The band of the O-H stretch of weakly hydrogen-bonded OH bonded to Si (the lower in wavenumber of 2 such; 4 modes per cell) at the reacting site before the step O-H* + MoOCl4 → O-MoOCl3* + HCl on alpha-cristobalite SiO2 (101) surface carrying 4.9 × 10¹⁴ single silanols/cm² (1.6 nm² surface cell) was studied in r2SCAN+rVV10, where its mean internuclear distance r of the bonds taking part in the stretch equals 0.968 Å, its Cartesian spring constant between the bonded atoms along the internuclear axis equals 47.1 eV/Å² and its hydrogen-bonded H···O separation equals 2.30 Å.
The band of the antisymmetric N-H stretch of NH2 bonded to Hf (the higher in wavenumber of 2 such; one mode per cell) at the reacting site before the step N-HfCl(NH2)2* + NH3 → N-Hf(NH2)3* + HCl (earlier: HfCl4 binds at N-H and loses Cl as HCl, then NH3 replaces the grafted group's Cl with NH2, releasing HCl (twice)) on β-Si3N4(0001) with 6.0 NH2 and 6.0 NH per nm² (1.5 nm² cell) was studied in DFT (PBEsol), where its mean internuclear distance r of the bonds taking part in the stretch equals 1.023 Å.
Within r2SCAN+rVV10, the band of the Hf-Cl stretch of Cl bonded to Hf (mixed with the La-O stretch of O bonded to Hf and two La; one mode per cell) at the reacting site after the step HfCl4 → HfCl3* + Cl* on bare h-La2O3(0001) (1.2 nm² surface cell) (remark: other bonds also changed, which the equation doesn't show; the product may have lower forms) is found to have a mean internuclear distance r of the bonds taking part in the stretch of 2.376 Å, a Cartesian spring constant between the bonded atoms along the internuclear axis of 11.8 eV/Å² and a contrib. of named motion to band of 65 %.
The band of the C-H stretch of CH bonded to two C and Ir (the higher in wavenumber of 2 such; 4 modes per cell) at the reacting site after the step RuCp2 → Ru(C5H5)* + C5H5* on Ir(111) with a (2×2) O adlayer at quarter-monolayer coverage in fcc hollows (1.0 nm² surface cell) was studied in r2SCAN+rVV10 (remark: the product may have lower forms), where its mean internuclear distance r of the bonds taking part in the stretch equals 1.083 Å and its Cartesian spring constant between the bonded atoms along the internuclear axis equals 33.2 eV/Å².
The band of the antisymmetric C-H stretch of CH3 bonded to C (4 modes per cell) at the reacting site after the step O-AlMe(OiPr)* + H2O → O-Al(OH)(OiPr)* + CH4 (earlier: AlMe2(OiPr) monomer binds at O-H and loses Me as CH4) on amorphous InGaZnO4 surface with 6.9 OH groups per nm² (1.2 nm² surface cell) was studied in rev-vdW-DF2 (remark: one small patch, and a learned potential made the glass; the product may have lower forms), where its mean internuclear distance r of the bonds taking part in the stretch equals 1.103 Å.
The band of the Hf-N stretch of N bonded to two C and Hf (mixed with the rock of CH3 bonded to N; symmetric N-C stretch of CH3 bonded to N; 2 modes per cell) at the reacting site after the step Si-H* + HfCp(NMe2)3 → Si-Hf(C5H5)(NMe2)2* + HNMe2 on H-terminated Si(100)-(2×1) (one H per dimer atom) (1.2 nm² surface cell) was studied in DFT (PBEsol) (remark: the product may have lower forms), where its mean internuclear distance r of the bonds taking part in the stretch equals 2.017 Å.
Within r2SCAN+rVV10, the band of the O-H stretch of hydrogen-bonded OH bonded to two Hf (one mode per cell) at the reacting site after the step OH* + MeSO3H → O3SMe* + H2O on hydroxylated monoclinic HfO2(-111), with 2.3 terminal OH and 2.3 bridging OH per nm² (1.3 nm² cell) (remark: the product may have lower forms) is found to have a mean internuclear distance r of the bonds taking part in the stretch of 0.966 Å, a Cartesian spring constant between the bonded atoms along the internuclear axis of 47.1 eV/Å² and a hydrogen-bonded H···O separation of 2.02 Å.
The band of the antisymmetric C-H stretch of CH3 bonded to N (2 modes per cell) at the reacting site before the step SiMe3* → SiMe2* + Me* (earlier: SiMe3(NMe2) dissociates at its bond to NMe2) on bare Ru(0001) surface (1.0 nm² surface cell) was studied in rev-vdW-DF2, where its mean internuclear distance r of the bonds taking part in the stretch equals 1.109 Å.
The band of the Al-O stretch of OH bonded to two Al (mixed with the rock of CH3 bonded to Si; antisymmetric Si-C stretch of CH3 bonded to Si; one mode per cell) at the reacting site before the step O-SiMe3* + ZnEt2 → O-ZnEt* + SiMe3Et (earlier: SiMe3(NMe2) binds at O-H and loses NMe2 as HNMe2) on surface-hydroxylated α-Al2O3(0001) with bridge-bonded OH at an areal density of 15.3 nm⁻² (1.4 nm² surface cell) was studied in rev-vdW-DF2, where its mean internuclear distance r of the bonds taking part in the stretch equals 1.824 Å.
Within DFT (PBEsol), the band of the Ti-O stretch of O bonded to Hf and two Ti (mixed with the symmetric Hf-O stretch of O bonded to Hf and two Ti; one mode per cell) at the reacting site after the step HfCl4 → HfCl3* + Cl* on bare anatase TiO2(101) surface (1.2 nm² surface cell) (remark: the product may have lower forms) is found to have a mean internuclear distance r of the bonds taking part in the stretch of 1.895 Å.
Within r2SCAN+rVV10, the band of the Ge-H stretch of GeH bonded to three Ge (3 modes per cell) at the reacting site after the step BH3(g) → BH2* + H* (at two bonded surface atoms (bare Ge and bare Ge)) on otherwise H-terminated Ge(110) (1.4 nm² surface cell) (remark: the product may have lower forms) is found to have a mean internuclear distance r of the bonds taking part in the stretch of 1.542 Å and a Cartesian spring constant between the bonded atoms along the internuclear axis of 14.9 eV/Å².
Within rev-vdW-DF2, the band of the C-H stretch of CH bonded to two C and three Mo (mixed with the C-H stretch of CH bonded to two C, Mo and Pt; the higher in wavenumber of 2 such; one mode per cell) at the reacting site after the step Pt(MeCp)Me3 → Pt(MeCp)Me2* + Me* on bare Mo(110) (1.1 nm² cell) (remark: other bonds also changed, which the equation doesn't show; the product may have lower forms) is found to have a mean internuclear distance r of the bonds taking part in the stretch of 1.105 Å.